Crystal  Case  Theory  Remark  Lowest removal energy found among the sites, with any ligands supplied by the surface [eV]
rearranged form of fluorinated rutile TiO2(110), with terminal F and bridging F, after replacing 5.2 O per nm² by 2 F each  removal of one surface atom as TiF4(g), 1.15 nm² slab cell  r2SCAN+rVV10  not checked against measurements; a rebuilt layer, which a real surface needn't reach; an upper bound; sensitive to the slab's thickness  0.83